Calculated properties

crystal, symmetry, case, method, remark, result
Ca2CuSbO4, P4/mmm, -, MACE-MPA-0 (machine-learned potential), -, average volume per atom 14.2 Å^3/atom
Hg6SSe5, P3m1, -, DFT (PBE), doubtful, formation energy -0.23 eV per atom
Sr3AlNbO7, I4mm, "(001)-plane biaxial strain: +1%, cell clamped out of plane", DFT (PBEsol), -, average nearest-neighbor distance ⟨dNN⟩ 2.081 Å; shortest Nb nearest-neighbour distance 1.900 Å; distance from niobium to the furthest atom in its first coordination sphere 2.028 Å
YNbO4, P2/c, -, DFT (PBEsol), -, formation energy -3.30 eV per atom
V3W4N7, P3m1, +0.8% [0001] uniaxial strain, DFT (PBEsol), -, average volume per atom 9.4 Å^3/atom
Zn3S2Se, C222, +1.2% uniaxial strain along [010], DFT (PBE), -, theoretical minimum vertical band gap 0.993 eV
Al2InN3, P-3m1, -, hybrid DFT (HSE06), -, theoretical minimum vertical band gap 3.922 eV
ordered Sr0.5Ca0.5ZrO3, P4mm, -, MACE-MPA-0+D3(BJ) (machine-learned potential), -, wavenumber of the lowest-lying optical phonon at the Brillouin zone centre (negative if imaginary) -31.78 1/cm
InBAsSb, R3m, -, MACE-MPA-0 (machine-learned potential), -, average volume per atom 23.9 Å^3/atom
Cd4SSe2Te, Pm, "+1.5% uniaxial strain along [010], other dimensions held", DFT (PBE), doubtful: the gap is so narrow that the bands may be inverted, hole effective mass (harmonic mean over directions) 0.141 m₀
ordered Hf0.5Zr0.5SSe, -, nanosheet, HSEsol, -, theoretical Eg 1.22 eV
WSSe, -, "nanosheet, ε = +1.5% along the shortest lattice translation, zero transverse strain", DFT (PBEsol), -, energy relative to the unstrained structure 2.650 meV per atom; 2D uniaxial stress σ (positive in tension) 2.006 N/m